| Compound | Space group | Case | Functional | Remark | Result |
|---|---|---|---|---|---|
| amorphous SiO₂ film surface with an areal OH density of 4.1/nm² | - | reaction Ru(tmm)(CO)3 → Ru(tmm)(CO)2* + CO (Ru(tmm)(CO)3 = tricarbonyl(trimethylenemethane)ruthenium) at a full inhibitor layer of CF3COOH (bound by CF3COOH + OH* → C2O2F3* + H2O; 3.4 per nm²), less one molecule per cell,, 1.45 nm² of surface per supercell | optB88-vdW//r2SCAN+rVV10 | not checked against measurements; one patch of a glass that a learned potential made; the slab has a lower form | reaction energy before product desorption, relative to the separated reactants 0.78 eV; ΔE_rxn (separated reactants → separated products) 1.01 eV |
| isolated neutral Sn–Ir atom pair | - | best candidate found for the electronic ground state | scalar-relativistic r2SCAN | - | energy spacing of the two most stable electronic configurations identified at an interatomic distance of 1.2 Å 0.93 eV; energy spacing of the two most stable electronic configurations identified at an interatomic distance of 1.3 Å 0.25 eV; energy spacing of the two most stable electronic configurations identified at an interatomic distance of 1.4 Å 0.90 eV; energy spacing of the two most stable electronic configurations identified at an interatomic distance of 1.8 Å 0.14 eV; energy spacing of the two most stable electronic configurations identified at an interatomic distance of 2 Å 0.56 eV; energy spacing of the two most stable electronic configurations identified at an interatomic distance of 2.2 Å 0.69 eV |
| clean (0001) surface of cobalt in comparison with amorphous SiO₂ bearing 4.1 OH per square nanometer | - | initial uptake of bis(cyclopentadienyl)cobalt after the inhibitor bis(dimethylamino)dimethylsilane (100 Pa; a layer with a one-molecule gap in each cell wherever it stays, which leaves Co(0001) with none), at 10 Pa precursor | transition-state theory on rev-vdW-DF2//r2SCAN+rVV10 (no better than guessing on published processes) | this method missed its lab check on sticking probabilities; first steps on ideal surfaces, not a film's selectivity; one patch of a glass that a learned potential made; the slab has a lower form; this approach missed its lab check on selectivity; uptake on Co(0001) may be too high; uptake on SiO2 is rough | log10(R_Co(0001)/R_SiO₂) for uptake at 150 °C 14.0; log10(R_Co(0001)/R_SiO₂) for uptake at 250 °C 12.3 |
| gas-phase reaction TaF4(OtBu) → TaF3(OtBu) + F | - | - | a collision-limit estimate on CCSD(T)//PBE0-D3(BJ) | not checked against measurements | upper limit of log10 k∞ (k∞ in s⁻¹) at 200 °C -47.2; upper limit of log10 k∞ (k∞ in s⁻¹) at 300 °C -35.8; upper limit of log10 k∞ (k∞ in s⁻¹) at 400 °C -27.8 |
| amorphous Ga-Zn oxide (Ga:Zn = 2:1) | - | O atom (bonded to 2 Ga and 1 Zn at 1.82 to 1.96 Å), defect-free, quenched sample 2 | HSE06 on r2SCAN geometries | such values missed their lab check; a learned potential made the glass | NQCC C_Q for ¹⁷O 5.30 MHz |
| monoclinic HfO2 | P21/c | N on O's site next to Y on Hf's site, charge +4, at a 3-fold site of O, C1 symmetry, atom: the defect's N, with 2 O, 2 Hf and 1 Y as neighbours | r²SCAN | - | highest single-atom vibrational wavenumber with all other atoms frozen 1056 cm-1; single-atom vibrational frequency along the axis of intermediate stiffness with all other atoms frozen 961 cm-1; lowest principal Einstein frequency of the atom with the rest of the lattice held fixed 461 cm-1 |
| isolated neutral Se–Xe atom pair | - | lowest-energy electronic solution found, interaction potential in units of the bare nucleus–nucleus Coulomb energy | scalar-relativistic r2SCAN | not checked against measurements | screening function χ at an internuclear separation of 1.3 Å 0.00351; screening function χ at an internuclear separation of 1.4 Å 0.00258; screening function χ at an internuclear separation of 1.5 Å 0.00188; screening function χ at an internuclear separation of 1.6 Å 0.00134; screening function χ at an internuclear separation of 1.8 Å 0.000659; screening function χ at an internuclear separation of 2 Å 0.000306 |
| hexagonal Al₅W | P6₃22, #182 | W-rich by 0.2 at.% | PBEsol + transition-state theory with r2SCAN vibrations | the same calculation in r2SCAN missed its lab check on diffusion in compounds; a lower path may exist | E_a of the formula-unit net-transport diffusivity (not tracer) at 300 °C, ∥ c 3.16 eV; log10 of the mass-transport (not tracer) diffusion coefficient of whole formula units in cm²/s at 100 °C along the c axis -45.5; log10 of the mass-transport (not tracer) diffusion coefficient of whole formula units in cm²/s at 300 °C along the c axis -30.6; log10 of the mass-transport (not tracer) diffusion coefficient of whole formula units in cm²/s at 400 °C along the c axis -26.4 |
| sixfold-coordinated site on GaF₃(01-12) | - | reaction GaCl2* + F* + HCl(g) → GaCl3* + HF(g) at a top Ga atom (originally bonded to 6 F), periodic surface cell, 2.01 nm² in area | HSE06-D3(BJ)//r2SCAN+rVV10 | not checked against measurements; a state may be metastable | ligand uptake energy (negative = exothermic) 0.45 eV |
| amorphous In-Ga oxide (In:Ga = 1:5) | - | O vacancy (charge +1; the missing O was bonded to 3 Ga; nearest metals Ga at 1.7 Å, Ga at 1.8 Å, Ga at 2.3 Å, Ga at 2.7 Å and Ga at 3.4 Å) | HSE06 on r2SCAN geometries | not checked against measurements; a learned potential made the glass; the structure isn't a minimum in HSE06; this form is never the stable one in HSE06 | standard deviation of the complete electron paramagnetic resonance line shape from hyperfine coupling to indium, gallium and hydrogen nuclei 62.9 mT; standard deviation σ of the entire In, Ga and H hyperfine pattern in ESR after removing the nucleus with the largest contribution 29.3 mT; PR_spin (fraction of cell, ≈180 atoms) 0.041 |
| the reaction CHNH2* → CHNH* + H* on Si-terminated IrSi(011) (axes b < a < c) | - | - | RPBE//rev-vdW-DF2 | not checked against measurements | reaction energy relative to isolated adsorbed species, without coadsorbate interactions -0.34 eV |
| amorphous In₂O₃ | - | In atom (bonded to 7 O; 3.51 Å from the defect) at an O vacancy holding two H (charge 0; as two H on metals; the missing O was bonded to 4 In; nearest metals In at 2.1 Å, In at 2.4 Å, In at 2.7 Å, In at 2.8 Å and In at 3.5 Å) | HSE06 on r2SCAN geometries | such values missed their lab check, which had only other elements; a learned potential made the glass; includes a lasting rearrangement of the glass | ¹¹⁵In quadrupolar coupling constant C_Q -55 MHz |